DFT results

compound	space group	case	functional	result
1T-SnSe2	P-3m1	+0.5% uniaxial strain along [1-100]	PBE+D3(BJ)	energy relative to the unstrained cell 0.152 meV/atom; uniaxial stress, positive in tension 0.445 GPa
CoNi4Si10	C2/m	+1% biaxial strain in the (001) plane, other dimensions held	MACE-MPA-0 (machine-learned potential)	energy relative to the unstrained cell 3.046 meV/atom; mean in-plane stress, positive in tension 3.533 GPa
CdAl2GeO6	R3	+2.25% shear strain between [1-100] and [11-20]	PET-MAD-S 1.6+D3(BJ) (machine-learned potential)	energy relative to the unstrained cell 1.819 meV/atom; shear stress 2.702 GPa
SnGe6Si	R3m	+2% biaxial strain in the (11-20) plane, other dimensions held	PET-OMAD-S (machine-learned potential)	energy relative to the unstrained cell 8.387 meV/atom; mean in-plane stress, positive in tension 2.712 GPa